Calculations on LiZn$_2$AlSe$_4$ (space group I-4, #82) with GGA-PBEsol yield an average volume per atom of 22.4 A^3/atom.
With PET-MAD-S 1.6 (machine-learned potential), we obtain for NbRh$_2$Zn (space group P4/mmm, #123) a formation energy per atom of -0.53 eV/atom.
Calculations on Zn2Ge (space group Fm-3m) with WC yield a D(E) averaged from about 0.2 eV below to about 0.2 eV above E$_F$ of 0.186 states/eV per atom, an average Fermi velocity of 10.60 10⁵ m/s, a single-crystal elastic constant C11 of 84.96 GPa and a single-crystal elastic constant C12 of 66.22 GPa.
Calculations on CaSn$_2$Se$_3$ (space group P-3m1, #164) with PET-MAD-S 1.6 (machine-learned potential) yield a single-crystal elastic constant C44 of 41.67 GPa, a ν$_{VRH}$ of 0.267, a longitudinal sound velocity v$_l$ (polycrystalline) of 4.141 km/s, a polycrystalline transverse sound velocity of 2.336 km/s and a Debye temperature Θ$_D$ from the average sound velocity of 256.9 K.